Simulation summary

At the HSE06 with spin–orbit coupling level, electrons in CuInGeSe4 in I-4 shows a maximum S²σ/τ at room temperature of 4.4 ×10¹⁰ W/(m K² s), a maximum S²σ/τ at 600 K of 16 ×10¹⁰ W/(m K² s) and a maximum S²σ/τ at 900 K of 29 ×10¹⁰ W/(m K² s).

According to r²SCAN with spin–orbit coupling, electron transport in trigonal neodymium oxyselenide (Nd<sub>2</sub>O<sub>2</sub>Se) in P-3m1 has a maximum S²σ/τ at room temperature of 6.5 ×10¹⁰ W/(m K² s), a maximum S²σ/τ at 600 K of 17 ×10¹⁰ W/(m K² s) and a maximum S²σ/τ at 900 K of 30 ×10¹⁰ W/(m K² s).

At the HSE06 with spin–orbit coupling level, hole carriers in orthorhombic BaYAuTe<sub>2</sub>Se in Cmcm shows a maximum S²σ/τ at room temperature of 2.9 ×10¹⁰ W/(m K² s), a maximum S²σ/τ at 600 K of 9.7 ×10¹⁰ W/(m K² s) and a maximum S²σ/τ at 900 K of 18 ×10¹⁰ W/(m K² s).

At the r²SCAN with spin–orbit coupling level, hole carriers in monoclinic Ca<sub>2</sub>Hf<sub>3</sub>O<sub>8</sub> in C2/m shows a maximum S²σ/τ at room temperature of 24 ×10¹⁰ W/(m K² s), a maximum S²σ/τ at 600 K of 30 ×10¹⁰ W/(m K² s) and a maximum S²σ/τ at 900 K of 30 ×10¹⁰ W/(m K² s).